DFT results

Q: What does DFT (PBEsol) give for MgCu<sub>2</sub>In (space group P6<sub>3</sub>/mmc)?
A: The electronic DOS in a window of about ±0.2 eV centered on the Fermi energy is 0.289 states/eV per atom, the G<sub>Hill</sub> is 40.88 GPa, the E<sub>Hill</sub> is 106.5 GPa, the C11 is 157.7 GPa, the C12 is 84.67 GPa and the C13 is 40.64 GPa.

Q: What does DFT (PBEsol) give for Ir<sub>Co</sub> in Mn<sub>6</sub>CoPt (space group P4/mmm) (site fraction 1/4) (remark: doubtful)?
A: The ΔE<sub>sub</sub> is -0.4 eV.